| Formula | Space group | Case | Functional | Remark | Result |
|---|---|---|---|---|---|
| BaCrV₂O₈ | No. 164 | - | BLYP | - | DOS within ~0.4 eV of EF 0.281 states/eV per atom; spin polarisation near the Fermi level 99.97 %; largest on-site spin moment 1.576 μ_B |
| Hf3ZrSb2As2 | P-3m1 | +1.5% biaxial strain in the (10-10) plane | r²SCAN | doubtful: the average over energy may be far from the value at the Fermi level itself, and can even change the other way | DOS within ~0.4 eV of EF 0.275 states/eV per atom |
| AlCrRh4Ga2 | P4/mmm | at 9 GPa | HSE06 | - | DOS within ~0.4 eV of EF 0.327 states/eV per atom; largest on-site spin moment 3.280 μ_B |
| HfMn₃Ga₈ | No. 156 | at 3 GPa | BLYP | - | DOS within ~0.4 eV of EF 0.483 states/eV per atom; spin polarisation near the Fermi level -5.00 %; largest on-site spin moment 3.487 μ_B |
| Mg₄Rh₈Al₃Si | No. 221 | - | r2SCAN+rVV10 | doubtful | DOS within ~0.4 eV of EF 0.244 states/eV per atom |
| Mg₄La₂AuAg | No. 38 | biaxially strained by +3.6% in the (010) plane | optB88-vdW | - | DOS within ~0.4 eV of EF 0.713 states/eV per atom |
| TaVSi₆C₈ | No. 6 | uniaxial strain ∥ [100]: -1.5% | r²SCAN | - | DOS within ~0.4 eV of EF 0.192 states/eV per atom; spin polarisation near the Fermi level 4.73 %; largest on-site spin moment 0.778 μ_B; E_strain 3.313 meV per atom; uniaxial stress (tension positive) -6.380 GPa |
| HfTi₂N₃ | No. 12 | biaxially strained by +0.5% in the (010) plane | r²SCAN | - | DOS within ~0.4 eV of EF 0.387 states/eV per atom; E_strain 0.892 meV per atom; average in-plane normal stress (+ tensile, − compressive) 3.023 GPa |